{"compound": "reaction of Mo(CH₃O)Cl₄ with CH₃OH to form Mo(CH₃O)₂Cl₃ and HCl in the gas phase", "method": "transition-state theory with Eckart tunneling on ωB97M-V//ωB97X-D3(BJ)", "remark": "this method missed its lab check on rates; overstated, as the saddle lies below the reactants", "log₁₀[k∞(100 °C)/(cm³ molec⁻¹ s⁻¹)]": -13.7, "log₁₀[k∞(200 °C)/(cm³ molec⁻¹ s⁻¹)]": -14.0, "log₁₀[k∞(300 °C)/(cm³ molec⁻¹ s⁻¹)]": -14.1, "log₁₀[k∞(400 °C)/(cm³ molec⁻¹ s⁻¹)]": -14.2}
{"compound": "exchange reaction TiHI₃(g) + SiH₄(g) → TiH₂I₂(g) + SiH₃I(g)", "method": "transition-state theory with Eckart tunneling on PW6B95-D3(BJ)//ωB97X-D3(BJ)", "remark": "not checked against measurements", "log₁₀[k∞(100 °C)/(cm³ molec⁻¹ s⁻¹)]": -24.9, "log₁₀[k∞(200 °C)/(cm³ molec⁻¹ s⁻¹)]": -21.4, "log₁₀[k∞(300 °C)/(cm³ molec⁻¹ s⁻¹)]": -19.7, "log₁₀[k∞(400 °C)/(cm³ molec⁻¹ s⁻¹)]": -18.7}
{"compound": "reaction of SnCl₂ with HI to form SnClI and HCl in the gas phase", "method": "transition-state theory with Eckart tunneling on PW6B95-D3(BJ)//ωB97X-D3(BJ)", "remark": "the same calculation in ωB97M-V missed its lab check on rates; overstated, as the saddle lies below the reactants", "log₁₀[k∞(100 °C)/(cm³ molec⁻¹ s⁻¹)]": -11.5, "log₁₀[k∞(200 °C)/(cm³ molec⁻¹ s⁻¹)]": -11.8, "log₁₀[k∞(300 °C)/(cm³ molec⁻¹ s⁻¹)]": -12.0, "log₁₀[k∞(400 °C)/(cm³ molec⁻¹ s⁻¹)]": -12.1}
{"compound": "the gas-phase addition MoO2Cl2 + HF → MoO(OH)Cl2F", "method": "transition-state theory with Eckart tunneling on PBE0-D3(BJ)//ωB97X-D3(BJ)", "remark": "not checked against measurements; may be far slower at low pressure", "log₁₀[k∞(100 °C)/(cm³ molec⁻¹ s⁻¹)]": -21.1, "log₁₀[k∞(200 °C)/(cm³ molec⁻¹ s⁻¹)]": -19.5, "log₁₀[k∞(300 °C)/(cm³ molec⁻¹ s⁻¹)]": -18.4, "log₁₀[k∞(400 °C)/(cm³ molec⁻¹ s⁻¹)]": -17.6}
{"compound": "the gas-phase protolysis Pt(CH3)3Cp + CH3C(O)OH → Pt(CH3C(O)O)(CH3)2Cp + CH4", "method": "transition-state theory with Eckart tunneling on r2SCAN-D4//ωB97X-D3(BJ)", "remark": "the same calculation in ωB97M-V missed its lab check on rates", "log₁₀[k∞(100 °C)/(cm³ molec⁻¹ s⁻¹)]": -28.2, "log₁₀[k∞(200 °C)/(cm³ molec⁻¹ s⁻¹)]": -25.7, "log₁₀[k∞(300 °C)/(cm³ molec⁻¹ s⁻¹)]": -24.0, "log₁₀[k∞(400 °C)/(cm³ molec⁻¹ s⁻¹)]": -22.7}
{"compound": "gas-phase silylation reaction Ti(CH₃CH(CH₃)O)4 + Si₂H₆ → Ti(CH₃CH(CH₃)O)3(SiH₃) + SiH₃OCH(CH₃)₂", "method": "transition-state theory with Eckart tunneling on r2SCAN-D4//ωB97X-D3(BJ)", "remark": "not checked against measurements", "log₁₀[k∞(100 °C)/(cm³ molec⁻¹ s⁻¹)]": -29.4, "log₁₀[k∞(200 °C)/(cm³ molec⁻¹ s⁻¹)]": -26.6, "log₁₀[k∞(300 °C)/(cm³ molec⁻¹ s⁻¹)]": -24.7, "log₁₀[k∞(400 °C)/(cm³ molec⁻¹ s⁻¹)]": -23.4}
{"compound": "gas-phase protolysis of the tin complex Sn(N(CH₃)₂)4 by N₂H₄ to give Sn(N(CH₃)₂)3(NH₂NH) + HN(CH₃)₂", "method": "transition-state theory with Eckart tunneling on r2SCAN-D4//ωB97X-D3(BJ)", "remark": "the same calculation in ωB97M-V missed its lab check on rates", "log₁₀[k∞(100 °C)/(cm³ molec⁻¹ s⁻¹)]": -16.8, "log₁₀[k∞(200 °C)/(cm³ molec⁻¹ s⁻¹)]": -16.3, "log₁₀[k∞(300 °C)/(cm³ molec⁻¹ s⁻¹)]": -15.9, "log₁₀[k∞(400 °C)/(cm³ molec⁻¹ s⁻¹)]": -15.6}
{"compound": "exchange reaction WH(CH₃)₅(g) + SiH₄(g) → WH₂(CH₃)₄(g) + SiH₃CH₃(g)", "method": "transition-state theory with Eckart tunneling on PW6B95-D3(BJ)//ωB97X-D3(BJ)", "remark": "not checked against measurements", "log₁₀[k∞(100 °C)/(cm³ molec⁻¹ s⁻¹)]": -18.9, "log₁₀[k∞(200 °C)/(cm³ molec⁻¹ s⁻¹)]": -18.0, "log₁₀[k∞(300 °C)/(cm³ molec⁻¹ s⁻¹)]": -17.4, "log₁₀[k∞(400 °C)/(cm³ molec⁻¹ s⁻¹)]": -16.9}
{"compound": "the gas-phase protolysis TaBr4Cl + HCl → TaBr3Cl2 + HBr", "method": "transition-state theory with Eckart tunneling on CCSD(T)//ωB97X-D3(BJ)", "remark": "the same calculation in ωB97M-V missed its lab check on rates; its basis overbinds saddles with such heavy atoms, so the barrier is probably too low", "log₁₀[k∞(100 °C)/(cm³ molec⁻¹ s⁻¹)]": -15.7, "log₁₀[k∞(200 °C)/(cm³ molec⁻¹ s⁻¹)]": -15.2, "log₁₀[k∞(300 °C)/(cm³ molec⁻¹ s⁻¹)]": -14.8, "log₁₀[k∞(400 °C)/(cm³ molec⁻¹ s⁻¹)]": -14.4}
{"compound": "reaction of GeH₂Cl₂ with H₂ to form GeH₃Cl and HCl in the gas phase", "method": "transition-state theory with Eckart tunneling on PBE0-D3(BJ)//ωB97X-D3(BJ)", "remark": "the same calculation in ωB97M-V missed its lab check on rates", "log₁₀[k∞(100 °C)/(cm³ molec⁻¹ s⁻¹)]": -38.3, "log₁₀[k∞(200 °C)/(cm³ molec⁻¹ s⁻¹)]": -32.7, "log₁₀[k∞(300 °C)/(cm³ molec⁻¹ s⁻¹)]": -29.0, "log₁₀[k∞(400 °C)/(cm³ molec⁻¹ s⁻¹)]": -26.4}
{"compound": "exchange reaction WH(O)Cl₃(g) + AlH₃(g) → WH₂(O)Cl₂(g) + AlH₂Cl(g)", "method": "transition-state theory with Eckart tunneling on CCSD(T)//ωB97X-D3(BJ) (ωB97X-V for some structures)", "remark": "not checked against measurements; overstated, as the saddle lies below the reactants; its basis overbinds saddles with such heavy atoms, so the barrier is probably too low", "log₁₀[k∞(100 °C)/(cm³ molec⁻¹ s⁻¹)]": -11.8, "log₁₀[k∞(200 °C)/(cm³ molec⁻¹ s⁻¹)]": -12.0, "log₁₀[k∞(300 °C)/(cm³ molec⁻¹ s⁻¹)]": -12.1, "log₁₀[k∞(400 °C)/(cm³ molec⁻¹ s⁻¹)]": -12.2}
{"compound": "gas-phase formation of Ti(SiCl₃)Cl₃ and CH₄ from Ti(CH₃)Cl₃ and SiHCl₃ by silylation", "method": "transition-state theory with Eckart tunneling on PW6B95-D3(BJ)//ωB97X-D3(BJ)", "remark": "not checked against measurements", "log₁₀[k∞(100 °C)/(cm³ molec⁻¹ s⁻¹)]": -31.0, "log₁₀[k∞(200 °C)/(cm³ molec⁻¹ s⁻¹)]": -27.8, "log₁₀[k∞(300 °C)/(cm³ molec⁻¹ s⁻¹)]": -25.7, "log₁₀[k∞(400 °C)/(cm³ molec⁻¹ s⁻¹)]": -24.1}